Si-F bond cleavage in SiH2(SiH3)-F (cluster model of halogen-etched Si) by aqueous OH⁻, 3 further explicit waters, etchant at 1 mol/L, associative path / PBE0-D3(BJ)/SMD//B3LYP-D4 (remark: this method missed its lab check; no saddle was found, so a constrained structure stands in for it; in ωB97M-V/SMD it lies below a neighboring minimum, so is no barrier from that side) / Gibbs energy of the first transition state relative to the separated reactants (Si-O forms and H transfer, 25 °C): 33.6 kJ/mol